| Compound | Symmetry | Functional | Average In-site bond length (4 nearest neighbors) [Å] |
|---|---|---|---|
| In2Al2PSb2As | C2 | HSE06 | 2.697 |
| Y2Cu3In | Cm | r2SCAN | 2.680 |
| InSn3C3N | Pm | HSE06 | 2.221 |
| MgAgInTe3 | Cm | HSE06 | 2.817 |